Computed values

ScTiTa2B8 (space group Pmmm) by DFT (r2SCAN) → bulk elastic modulus 275 GPa
ZrCoPdIn (space group F-43m) by DFT (r2SCAN) → bulk elastic modulus 144 GPa
Li3Fe4As3P (space group P4mm) by DFT (r2SCAN) → bulk elastic modulus 48 GPa
Ni3CuGaGe3 (nickel copper gallium germanide) (space group Pm) by r2SCAN+rVV10 → bulk elastic modulus 139 GPa
MgTi3O6 (magnesium titanium oxide) (space group R-3) by DFT (r2SCAN) → bulk elastic modulus 195 GPa
Y4GeN3 (space group P63/mmc) by DFT (r2SCAN) → bulk elastic modulus 133 GPa
Ba5Nb5O14 (space group P2/m) by DFT (r2SCAN) → bulk elastic modulus 159 GPa
Sr2IrO5 (strontium iridium oxide) (space group Pnma) by DFT (r2SCAN) → bulk elastic modulus 100 GPa
Y2BeO4 (yttrium beryllium oxide) (space group Fddd) by DFT (r2SCAN) → bulk elastic modulus 158 GPa
ditungsten boride (W2B) (space group I4/mcm) by DFT-PBEsol → bulk elastic modulus 350 GPa
Ru4GeAs3 (space group R3) by DFT (r2SCAN) → bulk elastic modulus 134 GPa
coesite (silica) by DFT (r2SCAN) → bulk elastic modulus 105 GPa; vs measured: bulk modulus 96 GPa (coesite, 300 K)
Ti3Mn6Al2Ge2 (space group R-3m) by DFT-PBEsol → bulk elastic modulus 196 GPa
ScIr6SnB (scandium iridium tin boride) (space group F-43m) by DFT (r2SCAN) → bulk elastic modulus 273 GPa
Sr12Co4MnGa6IrAs6O18 (space group C222) by DFT (r2SCAN) → bulk elastic modulus 98 GPa
yttrium zirconate (Y2Zr2O7) (space group P-1) by DFT (r2SCAN) → bulk elastic modulus 174 GPa